| formula | symmetry | method | small-sphere absorption in water over the 400–700 nm range [μm²/μm³] | small-sphere absorption in water over the 700–1350 nm range [μm²/μm³] |
|---|---|---|---|---|
| BaCa₆Mg₆ intermetallic | Immm, No. 71 | DFT (r2SCAN) | 46 | 3.9 |
| TiNb₂Ir₅ intermetallic | Pbam, No. 55 | DFT (r2SCAN) | 7.4 | 3.3 |